First-principles data

Compound, System, Theory, Remark, Soft-mode share of the ionic permittivity along c
perovskite CaTiO3 with 6 Ti replaced by Hf in a supercell of 8 formula units, "SG P1, 1 SQS cell, unstressed, pc axes a ≤ b ≤ c", r2SCAN+rVV10, "this method missed its lab check; the cell is polar, so this may be a frozen ferroelectric's response", 0.08